Simulation summary

The Ag_Mg⁰ defect (next to 4 Ag, 8 Ca and 2 Mg) in AgCa3Mg2 [C2/m, #12] (relative to the pure elements, supercell of 36 atoms) was studied in DFT (PBEsol), where its defect formation enthalpy ΔHf equals -0.46 eV.
The In_Sc⁰ defect in InPt2Sc2 [P4/mbm, #127] (relative to the pure elements, supercell of 30 atoms) was studied in r2SCAN meta-GGA, where its defect formation enthalpy ΔHf equals 1.71 eV.
The Vac_Sn⁰ defect in MnSe4Sn [C2/m, #12] (relative to the pure elements, supercell of 36 atoms) was studied in r2SCAN meta-GGA (remark: doubtful: it includes the strain energy of another functional's geometry), where its defect formation enthalpy ΔHf equals 3.64 eV.
A neutral Zn-on-Pd antisite (site 4 of 4) in Pd9ZnBi2 [P4/mmm] (24-atom cell, from the pure elements) was studied in PET-MAD-S 1.6 (machine-learned potential), where its defect formation enthalpy ΔHf equals -0.36 eV.
The Ga_In⁰ defect (site 4 of 5) in GaIn5Se6 [P3m1, #156] (relative to the pure elements, supercell of 36 atoms) was studied in PBEsol+D3(BJ) (remark: doubtful: it includes the strain energy of another functional's geometry), where its defect formation enthalpy ΔHf equals -0.02 eV.
A neutral Nb vacancy (site 1 of 3) in Ti4Nb3 [P21/m] (28-atom cell, Nb-rich) was studied in r2SCAN meta-GGA, where its defect formation enthalpy ΔHf equals 2.07 eV.
Within MACE-MPA-0 (machine-learned potential), the Vac_Ge⁰ defect (site 1 of 2) in ordered Ge0.125Si0.875 [R3m, #160] (supercell of 48 atoms, under germanium-rich conditions) is found to have a defect formation enthalpy ΔHf of 2.61 eV.
Within PET-OMAD-S (machine-learned potential), the Vac_Sn⁰ defect in CuSb2Sn [I-42d, #122] (relative to the pure elements, supercell of 32 atoms) is found to have a defect formation enthalpy ΔHf of 1.81 eV.
Within r2SCAN meta-GGA, the Sb_i⁰ defect in ordered Sn3SbTe0.5Se1.5 [P-1, #2] (relative to the pure elements, supercell of 36 atoms) (remark: doubtful) is found to have a defect formation enthalpy ΔHf of 1.00 eV.
Within DFT (PBEsol), a neutral Mn-on-Rh antisite in MgMnRh2 [P4/mmm] (32-atom cell, from the pure elements) is found to have a defect formation enthalpy ΔHf of 1.17 eV.
Within PET-MAD-S 1.6 (machine-learned potential), the Cu_Si⁰ defect in Cu2GeLaSi [I4mm, #107] (relative to the pure elements, supercell of 25 atoms) is found to have a defect formation enthalpy ΔHf of 1.14 eV.
Within SevenNet-l3i5 (machine-learned potential), a neutral Si-on-C antisite (site 1 of 4) in SnSi5C6 [Pmm2] (48-atom cell, from the pure elements) is found to have a defect formation enthalpy ΔHf of 2.12 eV.
Within DFT (PBEsol), the Vac_Hf⁰ defect (site 3 of 3) in C4Hf5N2Ta [P-3m1, #164] (relative to the pure elements, supercell of 36 atoms) is found to have a defect formation enthalpy ΔHf of 5.51 eV.
Within r2SCAN meta-GGA, a neutral Ga-on-Al antisite (site 2 of 2) in Ga3AlAs4 [R3m] (48-atom cell, from the pure elements) is found to have a defect formation enthalpy ΔHf of 0.35 eV.
Within MACE-MPA-0 (machine-learned potential), the Ge_Mn⁰ defect in GeMn2S4 [Fd-3m, #227] (relative to the pure elements, supercell of 28 atoms) is found to have a defect formation enthalpy ΔHf of 0.95 eV.
A neutral N vacancy (site 3 of 3) in Nb4WCr3N4 [Amm2] (24-atom cell, from the pure elements) was studied in r2SCAN meta-GGA, where its defect formation enthalpy ΔHf equals 2.95 eV.
Within r2SCAN+D3(BJ), the Ti_Sn⁰ defect in S4SnTi [P-3m1, #164] (relative to the pure elements, supercell of 36 atoms) is found to have a defect formation enthalpy ΔHf of -2.46 eV.
Within r2SCAN meta-GGA, the Ti_Sn⁰ defect in PdSnTi6 [Pm-3, #200] (relative to the pure elements, supercell of 32 atoms) is found to have a defect formation enthalpy ΔHf of 1.80 eV.
The Pd_Zn⁰ defect in La5Pd5Zn2 [C2/m, #12] (relative to the pure elements, supercell of 36 atoms) was studied in r2SCAN meta-GGA, where its defect formation enthalpy ΔHf equals -0.66 eV.
The Vac_Sn⁰ defect (site 1 of 2) in MgO8Sn3Zn [Cm, #8] (relative to the pure elements, supercell of 26 atoms) was studied in r2SCAN meta-GGA, where its defect formation enthalpy ΔHf equals 10.47 eV.
Within DFT (PBEsol), the Sc_Sn⁰ defect in Sb3Sc10Sn3 [P-62m, #189] (relative to the pure elements, supercell of 32 atoms) is found to have a defect formation enthalpy ΔHf of 3.17 eV.
Within DFT (PBEsol), the Sn_Se⁰ defect in S6Se2Sn3Ti [C2, #5] (relative to the pure elements, supercell of 24 atoms) is found to have a defect formation enthalpy ΔHf of 0.19 eV.
Within r2SCAN+SOC, a neutral Cu vacancy in AuCu2Sn3 [R-3c] (24-atom cell, from the pure elements) (remark: doubtful: it includes the strain energy of another functional's geometry) is found to have a defect formation enthalpy ΔHf of 0.37 eV.
The Al_i⁰ defect in ordered BaMg0.5Zn1.5Al2 [P-4m2, #115] (relative to the pure elements, supercell of 30 atoms) was studied in DFT (PBEsol), where its defect formation enthalpy ΔHf equals 0.27 eV.
Within vdW-DF2, the Vac_B⁰ defect in B2Na2Se7 [P-1, #2] (relative to the pure elements, supercell of 44 atoms) (remark: doubtful: it includes the strain energy of another functional's geometry) is found to have a defect formation enthalpy ΔHf of 1.76 eV.
Within DFT-LDA, the Vac_Se⁰ defect (site 1 of 2) in ordered PbS0.4Se0.6 [Immm, #71] (relative to the pure elements, supercell of 30 atoms) (remark: doubtful: it includes the strain energy of another functional's geometry) is found to have a defect formation enthalpy ΔHf of 2.54 eV.
A neutral Al interstitial in La2Pt4AlSi3 [C222] (30-atom cell, from the pure elements) was studied in DFT (PBEsol), where its defect formation enthalpy ΔHf equals 1.97 eV.
Within HSE06 hybrid DFT, the Si_i⁰ defect in Se3SiTe3Y8 [R-3m, #166] (relative to the pure elements, supercell of 30 atoms) (remark: doubtful: it includes the strain energy of another functional's geometry) is found to have a defect formation enthalpy ΔHf of -2.67 eV.
The Vac_Y⁰ defect (next to 1 As, 2 P and 3 Se) in AsPSe2Y4 [P2/m, #10] (relative to the pure elements, supercell of 32 atoms) was studied in r2SCAN meta-GGA, where its defect formation enthalpy ΔHf equals 2.81 eV.
Within HSE06 hybrid DFT, the Au_i⁰ defect in AuI4O12Rb [P1, #1] (relative to the pure elements, supercell of 36 atoms) is found to have a defect formation enthalpy ΔHf of 1.14 eV.
Within vdW-DF, the W_i⁰ defect in NbSe5Te3W3 [P3m1, #156] (relative to the pure elements, supercell of 36 atoms) (remark: doubtful: it includes the strain energy of another functional's geometry) is found to have a defect formation enthalpy ΔHf of 3.51 eV.
The Vac_Ga⁰ defect in Bi3Ga3Zr10 [P-62m, #189] (relative to the pure elements, supercell of 32 atoms) was studied in r2SCAN meta-GGA, where its defect formation enthalpy ΔHf equals 3.83 eV.